First-principles data

We ran r²SCAN on NaLi3BaB6O12 (R-3) and found that its mean Bader charge (Na) is 0.88 e, its mean Bader charge (Li) is 0.90 e, its mean Bader charge (Ba) is 1.68 e, its mean Bader charge (B) is 2.42 e and its mean Bader charge (O) is -1.65 e.
When La2(C3H2O6)3·6H2O (R32) is calculated with r2SCAN+rVV10, the distance to the next valence band is 0.00 eV.
We ran r2SCAN + SOC on AgNiSbS3 (P212121) and found that its valence spin splitting is 15 meV and its conduction spin splitting is 4 meV.
We ran r²SCAN on La4PtAgAu2 (R-3m) and found that its shear modulus is 12.3 GPa, its Young's modulus is 34.9 GPa, its Poisson ratio is 0.42, its density is 9.84 g/cm³, its hydrostatic bulk modulus is 71.1 GPa and its universal anisotropy index is 1.6.
We ran r²SCAN on Mg5Ga2Sn2 (Cmce) and found that its field gradient Vzz (Ga) is -2.21 ×10²¹ V/m², its field gradient's asymmetry (Ga) is 0.64, its quadrupole coupling size (Ga) is 9.12 MHz, its highest NQR line (Ga) is 4.86 MHz, its field gradient Vzz (Sn) is -16.9 ×10²¹ V/m² and its field gradient's asymmetry (Sn) is 0.38.
We ran r2SCAN+rVV10 on C8H20N2O2Sn (Aea2) and found that its electron density of states mass is 1.6 m_e, its effective density of conduction states at 300 K is 4.8e+19 per cm³, its distance to the next conduction band is 0.22 eV, its hole mass is 2.2 m_e, its hole density of states mass is 2.3 m_e and its effective density of valence states at 300 K is 8.7e+19 per cm³.
We ran r2SCAN+rVV10 on Ag2SnTe3 (Imm2) and found that its interband ε2 (3 eV) is 8.6 and its interband ε2 (5 eV) is 8.9.
When ordered Zr1.5Ti1.5Au (Pmm2) is calculated with r²SCAN, the bulk modulus is 129 GPa.
When La2ScAu3Ga4 (P-4m2) is calculated with r²SCAN, the resistivity times mean free path along worst axis is 31.4 ×10⁻¹⁶ Ω m².
We ran r2SCAN+rVV10 on Ba4PdTeI2 (P2/m) and found that its electrons per atom (filled shells, Ba 5p) is 6.0, its band centre from the Fermi level (filled shells, Ba 5p) is -14.76 eV, its electrons per atom (filled shells, Pd 4d) is 9.7, its band centre from the Fermi level (filled shells, Pd 4d) is -2.94 eV, its electrons per atom (filled shells, Te 5s) is 1.9 and its band centre from the Fermi level (filled shells, Te 5s) is -11.71 eV.
We ran r2SCAN+U on Sc2AlMoO6 (R3) and found that its elastic constant (C11) is 347 GPa, its elastic constant (C12) is 171 GPa, its elastic constant (C13) is 141 GPa, its elastic constant (C33) is 269 GPa, its elastic constant (C44) is 103 GPa and its elastic constant (C14) is -2.7 GPa.
When Ti2Ni2Ga (Immm) is calculated with r²SCAN, the unscreened plasma energy of free electrons is 3.78 eV, the least unscreened plasma energy over polarisations is 2.87 eV, the lowest plasmon is 15.26 eV, the sunlight absorbed by an opaque piece is 42 %, the daylight through a 10 nm film is 22 % and the width of hyperbolic range is 0.00 eV.
When Y2RuAuGa4 (Amm2) is calculated with r²SCAN, the volume is 18.7 Å³ per atom.
When Pd4Ag7Au (P-1) is calculated with r²SCAN, the resistivity times mean free path along worst axis is 14.9 ×10⁻¹⁶ Ω m².
We ran r²SCAN on Bi3Ni18AsS16 (I4/mmm) and found that its width of hyperbolic range is 0.00 eV and its mean interband ε2 from 800 to 2500 nm is 41.
When Ba4Ga(CN2)N3 (P21/c) is calculated with r²SCAN, the volume is 19.7 Å³ per atom.
We ran r²SCAN on ZrNb2Mn3 (P4/mmm) and found that its nearest neighbours (Nb–Mn) is 2.66 Å and its nearest neighbours (Zr–Mn) is 2.98 Å.
We ran r²SCAN on MgAu4Al (C2/m) and found that its interband ε2 (0.5 eV) is 69, its interband ε2 (0.75 eV) is 44, its interband ε2 (1 eV) is 38, its interband ε2 (1.25 eV) is 23, its interband ε2 (1.5 eV) is 18 and its interband ε2 (2 eV) is 9.0.
We ran r²SCAN on Dy11Ni4In9 (Cmmm) and found that its formation energy is -0.63 eV per atom.
We ran r²SCAN on ScMnAu4 (P4/mmm) and found that its sizes of spin moments (with spin-orbit coupling, Mn) is 4.21 μB.
We ran r²SCAN on Y2Ti4Al3N3 (C2/c) and found that its elastic constant (C44) is 94.3 GPa, its elastic constant (C55) is 90.9 GPa, its elastic constant (C66) is 114 GPa, its elastic constant (C15) is 1.9 GPa, its elastic constant (C25) is 0.6 GPa and its elastic constant (C35) is 0.1 GPa.
We ran r²SCAN on LaCu4Al (P-6m2) and found that its density is 7.14 g/cm³.
We ran r²SCAN on Zr3Fe (C2/m) and found that its bulk modulus is 99 GPa.
We ran r²SCAN on La3CO2 (Immm) and found that its colour CIELAB (L*) is 54, its colour CIELAB (a*) is 1, its colour CIELAB (b*) is 9 and its colour CIELAB (C*) is 9.
When NH4VP2O7 (P21/c) is calculated with r2SCAN+U, the calculated least direct gap is 1.54 eV.
We ran r2SCAN+U on NaMnVO4 (Pnma) and found that its quadrupole coupling size (Mn) is 45.4 MHz, its highest NQR line (Mn) is 12.6 MHz, its field gradient Vzz (V) is -2.51 ×10²¹ V/m², its field gradient's asymmetry (V) is 0.52, its quadrupole coupling size (V) is 3.15 MHz and its highest NQR line (V) is 0.657 MHz.
When Li3VCl6 (C2) is calculated with r2SCAN+U shifted to the HSE06 gap, the refractive index at long wavelengths is 1.77, the electronic permittivity is 3.15, the refractive index at 589 nm is 1.81, the birefringence at long wavelengths is 0.029, the birefringence at 589 nm is 0.034 and the Abbe number is 27.
We ran r²SCAN on ThRu4As12 (Im-3) and found that its field gradient's asymmetry (As) is 0.31, its quadrupole coupling size (As) is 117 MHz and its highest NQR line (As) is 59.5 MHz.
When BaYCoMnO5 (Cm) is calculated with r2SCAN+U, the field gradient Vzz (Co) is 8.40 ×10²¹ V/m², the field gradient's asymmetry (Co) is 0.23, the quadrupole coupling size (Co) is 85.3 MHz, the highest NQR line (Co) is 18.2 MHz, the field gradient Vzz (Mn) is -1.89 ×10²¹ V/m² and the field gradient's asymmetry (Mn) is 0.03.
We ran r2SCAN+rVV10 on C15H15BF4N2 (P21) and found that its electrons per atom (filled shells, C 2p) is 2.8, its band centre from the valence band top (filled shells, C 2p) is -4.89 eV, its electrons per atom (filled shells, H 1s) is 0.6, its band centre from the valence band top (filled shells, H 1s) is -5.52 eV, its electrons per atom (filled shells, B 2p) is 0.8 and its band centre from the valence band top (filled shells, B 2p) is -6.36 eV.
When Mg3In2F8 (C2/m) is calculated with r2SCAN+rVV10 shifted to the HSE06 gap, the refractive index at long wavelengths is 1.67, the electronic permittivity is 2.79, the refractive index at 589 nm is 1.74, the birefringence at long wavelengths is 0.140, the birefringence at 589 nm is 0.195 and the Abbe number is 13.
We ran r2SCAN+rVV10 on C5H8Cu2N4 (Pna21) and found that its mean electron effective mass is 0.99 electron masses.